Simulation summary

crystal & symmetry & functional & density [g cm⁻³] & average distance from each atom to its closest neighbor [angstrom] & a [angstrom] & cell parameter along the c axis [angstrom] & average of the 6 shortest interatomic distances from the Pb site [angstrom] \\
\hline
Ba$_2$PbWO$_6$ & No. 87 & r2SCAN meta-GGA & 7.830 & 2.148 & 6.056 & 8.808 & 2.478 \\